First-principles data

| compound | case | method | remark | result |
|---|---|---|---|---|
| hydrogenated silicon-rich silicon nitride (SRN, a-SiN:H, H atomic fraction 13%) represented by Si52N56H16 | reaction Si-N + HBr → Si-Br + H-N of one molecule with one Si-N bond, at one 1.82 Å bond picked as typical, with the attacked Si bonded to 3 N and 1 Si, and the leaving N to 3 Si at angles of 104° and 113° to the bond | PBE0-D3(BJ) on r2SCAN+rVV10 geometries | the same calculation in r2SCAN+rVV10 missed its lab check on reaction energies; the glass is a bond-switching model; the molecule falls apart with no barrier; the attacked bond doesn't fully break | E(product) − E(empty glass) − E(free molecule) -0.32 eV |
| (2×1) Si(100) with one hydrogen atom chemisorbed on each atom of the surface dimers | etch step (*Si)2(*SiH)SiH + F2(g) → (*Si)2SiHF + *SiHF (F2 breaking the Si-Si dimer bond; biaxially strained by -2%), periodic slab with a lateral area of 1.14 nm² | rev-vdW-DF2//r2SCAN+rVV10 | not checked against measurements | product energy relative to the separated reactants at the best site found -7.47 eV |
| formation of CH2CH2I* and H* from CH3CH2I* on the Rh(111) slab with Cp preadsorbed at a surface density of 1.9 nm⁻² | simulation cell of 1.57 nm² in the surface plane | rev-vdW-DF2 | not checked against measurements; an adsorbed state may be short-lived | energy of reaction with all species adsorbed separately 0.13 eV |
| HCOOH* → HCO* + OH* on Ru(0001) precovered with 9.8 O atoms/nm² | simulation cell of 1.02 nm² in the surface plane | optB88-vdW//rev-vdW-DF2 | not checked against measurements | energy of reaction with all species adsorbed separately 0.62 eV |
| surface reaction cyclo[C(CH3)(SiI3)CHCHCHCH]* → (MeCp)* + SiI3* over Si-terminated ZrSi2(021), axis setting c < a < b | - | r2SCAN+rVV10//rev-vdW-DF2 | not checked against measurements | energy of reaction with all species adsorbed separately -1.27 eV |
| the reaction SiI* + H* → HI* + Si* on Si-terminated TaSi2(10-12) precovered with 7.9 Si per nm² | 1.53 nm² cell | r2SCAN+rVV10//rev-vdW-DF2 | not checked against measurements; the surface itself rearranges | energy of reaction with all species adsorbed separately 1.27 eV |
| the reaction CHCHCHCC* → C2H2* + CHCC* on Hf/N-terminated HfN(100) | - | rev-vdW-DF2 | not checked against measurements | energy of reaction with all species adsorbed separately 0.96 eV |
| reaction Ru(tmm)(CO)* → Ru(tmm)* + CO* on Al/Ru-terminated RuAl(110) | tmm: trimethylenemethane | r2SCAN+rVV10//rev-vdW-DF2 | this method puts whole depositions too far uphill; the slab's lower magnetic state isn't used | energy of reaction with all species adsorbed separately -0.19 eV |
| beta-Si3N4 (0001) surface bearing 6.0 NH2 and 6.0 NH per nm² | etch step ClF3(g) → ClF2 (near the surface, with no covalent bond to it) + F (held as an anion, near the surface but with no covalent bond to it), with none of the surface's bonds parted (the first reaction of ClF3 near the Si-N back bond (to *NH) of (*N)2(*NH)SiF), lateral cell area of 1.50 nm² | rev-vdW-DF2//r2SCAN+rVV10 | not checked against measurements; the gas has taken charge in one state, which semilocal DFT tends to put too low | ΔE_rxn (separated reactants → product) -0.84 eV |
| otherwise H-passivated Ge(001)-2×1 surface | reaction B(C2H5)2* → BH(C2H5)* + C2H4(g) (β-hydride elimination; the group's β H atom goes to the B atom that bore the alkyl) at the two atoms of one dimer (Ge-B(C2H5)2 and Ge-H), 2.56 nm² slab cell | ωB97M-V//r2SCAN+rVV10 | not checked against measurements | energy change of reaction, final state = separated products 1.66 eV |
| adsorbed HCHO → adsorbed CH2 + adsorbed O on Ir(111) bearing 2.5 Me-amd ligands per nm² | 1.61 nm² cell, Me-amd: N,N'-dimethylacetamidinate | rev-vdW-DF2 | not checked against measurements | energy of reaction with all species adsorbed separately -0.04 eV |
| the reaction Ti(N(CH3)2)3(NH2)(Cp)* → Ti(N(CH3)2)3(Cp)* + NH2* on N/Ti-terminated TiN(100) | - | optB88-vdW//rev-vdW-DF2 | this method puts whole depositions too far uphill | energy of reaction with all species adsorbed separately 0.16 eV |
| a-SiO2 with 4.1 OH/nm² | reaction O-H* + O-Cu(dmap)* → (O)2Cu* + Hdmap (later ligand exchange; following O-H* + Cu(dmap)2 → O-Cu(dmap)* + Hdmap; the grafted Cu is bonded to one O of the surface; dmap = 1-dimethylamino-2-propoxo), 1.45 nm² slab cell | HSE06-D3(BJ)//r2SCAN+rVV10 with a ωB97M-V cluster correction | not checked against measurements; may be largely strain; one patch of a glass that a learned potential made | energy change of reaction, final state = separated products 2.70 eV; ΔEr to the adsorbed product state, prior to desorption -0.31 eV; desorption energy of the gaseous product 3.01 eV |
| the reaction SiH3CH3* → SiH2CH3* + H* on Si-terminated tetragonal WSi2(112) precovered with 8.0 Cl per nm² | 1.24 nm² cell | rev-vdW-DF2 | not checked against measurements; the surface itself rearranges; the layer rearranges into a lower form than its reference; the layer rearranges into a higher form than its reference, and a lower one may exist; the layer has a lower arrangement that the search missed; may include a further rebuilding of the surface | energy of reaction with all species adsorbed separately 0.19 eV |
| reaction Ta(N(CH3)2)4(NH)* + H* → Ta(N(CH3)2)3(NH)* + HN(CH3)2* on N-terminated ε-TaN(10-11) | - | rev-vdW-DF2 | this method puts whole depositions too far uphill | energy of reaction with all species adsorbed separately -1.21 eV |
| forward step Co(CH3CH(CH3)NCHCNCH(CH3)CH3)* → Co* + CH3CH(CH3)NCHCNCH(CH3)CH3* on the mixed Co/Si-terminated CoSi2(110) surface | - | rev-vdW-DF2 | this method puts whole depositions too far uphill | energy of reaction with all species adsorbed separately -0.69 eV |
| cyclo[CCHCHCHCHCH]* → CHCHCHCHCCH* on W(110) | - | rev-vdW-DF2 | not checked against measurements | energy of reaction with all species adsorbed separately -1.36 eV |
| reaction MoH2* + H* → MoH* + H2* on Si-terminated Mo5Si3(110) | - | RPBE//rev-vdW-DF2 | this method puts whole depositions too far uphill | energy of reaction with all species adsorbed separately 0.78 eV |
| the reaction Al(acac)(CH3)* → Al(CH3)* + acac* on Mo(111) | acac: acetylacetonate | RPBE//rev-vdW-DF2 | this method puts whole depositions too far uphill | energy of reaction with all species adsorbed separately 0.21 eV |
| the reaction (CH3)2NNH2* → CH3N(CH2)NH2* + H* on Co(0001) | - | rev-vdW-DF2 | not checked against measurements | energy of reaction with all species adsorbed separately -0.16 eV |
| the reaction SiI2CH3* → CH3* + SiI2* on Si/Ti-terminated C54-TiSi2(131) (axes a < b < c) | - | rev-vdW-DF2 | not checked against measurements | energy of reaction with all species adsorbed separately 0.75 eV |
| elementary step SiH2I2* → SiH2I* + I* on tetragonal MoSi2(112) (Si termination) with (CH3)3CN pre-adsorbed at 2.4 per nm² | simulation cell of 1.65 nm² in the surface plane | optB88-vdW//rev-vdW-DF2 | not checked against measurements | energy of reaction with all species adsorbed separately -1.03 eV |
| reaction CuH* → Cu* + H* on Al/Cu-terminated η2-CuAl(001) (axes b < c < a) | - | rev-vdW-DF2 | this method puts whole depositions too far uphill | energy of reaction with all species adsorbed separately 0.53 eV |
| reaction Al(EtCp)I2* → Al(EtCp)I* + I* on Al-terminated Ni2Al3(10-11) | - | rev-vdW-DF2 | this method puts whole depositions too far uphill; an adsorbate's ring lies on the surface, and has nearly left its metal | energy of reaction with all species adsorbed separately -0.22 eV |
| hydroxylated rutile SnO2(110), with 4.7 terminal OH and 4.7 bridging OH per nm² | reaction O-H* + O-GaEt2* → (O)2GaEt* + C2H6 (later ligand exchange; following O-H* + GaEt3 → O-GaEt2* + C2H6; the grafted Ga is bonded to one O and one OH of the surface), 1.29 nm² cell | rev-vdW-DF2//r2SCAN+rVV10 | not checked against measurements; sensitive to the slab's thickness | energy change of reaction to the separated products at the most favorable site identified 0.12 eV |
| the reaction SiH3CH3* → CH3* + SiH3* on Co/Si-terminated CoSi(100) precovered with 1.9 (EtCp) per nm² | 1.56 nm² cell | optB88-vdW//rev-vdW-DF2 | not checked against measurements; it may split as it lands | energy of reaction with all species adsorbed separately -0.06 eV |
| bare (001) surface of monoclinic WO3 | reaction N2H4 → NHNH2* + H* (dissociative adsorption), 1.08 nm² slab cell | rev-vdW-DF2//r2SCAN+rVV10 | not checked against measurements; charge probably enters the slab's conduction band, so it's sensitive to the k-mesh and method | reaction energy ΔE, separated reactants → product -0.51 eV |
| the reaction CuI* + Zn* → ZnI* + Cu* on Cu(111) | - | optB88-vdW//rev-vdW-DF2 | this method puts whole depositions too far uphill; an adsorbate has partly split | energy of reaction with all species adsorbed separately 0.11 eV |
| reaction Ta(N(CH3)2)2* → Ta(N(CH3)2)* + N(CH3)2* on Al-terminated Al3Ta(110) precovered with 17.2 Al per nm² | simulation cell of 1.4 nm² in the surface plane | RPBE//rev-vdW-DF2 | this method puts whole depositions too far uphill; the surface itself rearranges; an adsorbed state may be short-lived | energy of reaction with all species adsorbed separately -0.26 eV |
| the reaction SiBrCl3* → SiBrCl2* + Cl* on Si-terminated HfSi(210) (axes b < c < a) | - | rev-vdW-DF2 | not checked against measurements | energy of reaction with all species adsorbed separately -2.29 eV |
| reaction SiH3CH3* → CH3* + SiH3* on Ru/Si-terminated CsCl-type RuSi(110) precovered with 2.1 tmm per nm² | 0.97 nm² cell, tmm: trimethylenemethane | optB88-vdW//rev-vdW-DF2 | not checked against measurements; it may split as it lands | energy of reaction with all species adsorbed separately 0.31 eV |
| amorphous-phase La2Si2O7 | reaction La-O + HBr → La-Br + H-O of one molecule with one La-O bond, lowest obtained in a survey of bonds of the same type | r2SCAN+rVV10 | this method missed its lab check on reaction energies; a learned potential made the glass; the search is unsure in glasses with a metal; the attacked bond doesn't fully break | E(product) − E(empty glass) − E(free molecule) -1.97 eV |